Computed values

- Ag₄GeO₄ (silver orthogermanate) (space group P1̄, no. 2): r2SCAN meta-GGA electron density of states mass 0.44 m_e, effective density of conduction states at 300 K 7.3e+18 per cm³, distance to the next conduction band 1.64 eV, hole mass 3.4 m_e, hole density of states mass 5.7 m_e, effective density of valence states at 300 K 3.4e+20 per cm³
- Sn₂FeZnO₆ (space group P1, no. 1): r2SCAN+U electron density of states mass 0.25 m_e, effective density of conduction states at 300 K 3.2e+18 per cm³, distance to the next conduction band of its spin 2.14 eV, hole density of states mass 29 m_e, effective density of valence states at 300 K 3.9e+21 per cm³, distance to the next valence band of its spin 1.21 eV
- DySm₃N₄ (space group Pm3̄m, no. 221): r2SCAN meta-GGA electron density of states mass 0.46 m_e, effective density of conduction states at 300 K 7.9e+18 per cm³, distance to the next conduction band 0.00 eV, hole mass 0.46 m_e, hole density of states mass 1.1 m_e, effective density of valence states at 300 K 3.1e+19 per cm³
- Sr4Al6O12(SO4) (space group I-43m): r2SCAN meta-GGA electron density of states mass 0.51 m_e, effective density of conduction states at 300 K 9e+18 per cm³, distance to the next conduction band 2.04 eV, hole mass 2.1 m_e, hole density of states mass 2.0 m_e, effective density of valence states at 300 K 7e+19 per cm³
- SrMoB₂O₆ (space group R3̄, no. 148): r2SCAN+U electron density of states mass 1.8 m_e, effective density of conduction states at 300 K 5.8e+19 per cm³, distance to the next conduction band of its spin 3.34 eV, distance to the conduction bottom of the other spin 1.22 eV, hole mass 5.9 m_e, hole density of states mass 11 m_e
- BaMgBr4 (space group I41/a): r2SCAN+rVV10 electron density of states mass 0.34 m_e, effective density of conduction states at 300 K 4.9e+18 per cm³, distance to the next conduction band 0.64 eV, hole mass 3.2 m_e, hole density of states mass 6.5 m_e, effective density of valence states at 300 K 4.2e+20 per cm³
- Al₂SbSe₄ (space group P4/nnc, no. 126): r2SCAN+rVV10 electron density of states mass 3.3 m_e, effective density of conduction states at 300 K 1.5e+20 per cm³, distance to the next conduction band 0.00 eV, hole mass 2.3 m_e, hole density of states mass 7.7 m_e, effective density of valence states at 300 K 5.4e+20 per cm³
- Ag₂LiBr₂Cl (space group Cmc2₁, no. 36): r2SCAN+rVV10 electron density of states mass 0.34 m_e, effective density of conduction states at 300 K 5.1e+18 per cm³, distance to the next conduction band 1.64 eV, hole mass 1.9 m_e, hole density of states mass 2.4 m_e, effective density of valence states at 300 K 9.3e+19 per cm³
- (CH₃NH₃)₂KRuBr₆ (space group P3̄m1, no. 164): r2SCAN+rVV10 electron density of states mass 3.7 m_e, effective density of conduction states at 300 K 1.8e+20 per cm³, distance to the next conduction band of its spin 1.17 eV, distance to the conduction bottom of the other spin 0.94 eV, hole mass 4.6 m_e, hole density of states mass 5.2 m_e
- C13H12ClN3O3 (space group Cc): r2SCAN+rVV10 electron density of states mass 8.9 m_e, effective density of conduction states at 300 K 6.6e+20 per cm³, distance to the next conduction band 0.00 eV, hole mass 3.9 m_e, hole density of states mass 7.7 m_e, effective density of valence states at 300 K 5.4e+20 per cm³
- CoPO4 (space group I-4): r2SCAN+U electron density of states mass 8.9 m_e, effective density of conduction states at 300 K 6.7e+20 per cm³, distance to the next conduction band of its spin 0.88 eV, hole mass 4.2 m_e, hole density of states mass 4.3 m_e, effective density of valence states at 300 K 2.2e+20 per cm³
- IrNiRbCl₆ (space group P312, no. 149): r2SCAN+U+rVV10 electron density of states mass 12 m_e, effective density of conduction states at 300 K 1.1e+21 per cm³, distance to the next conduction band of its spin 0.00 eV, distance to the conduction bottom of the other spin 0.24 eV, hole mass 7.2 m_e, hole density of states mass 9.2 m_e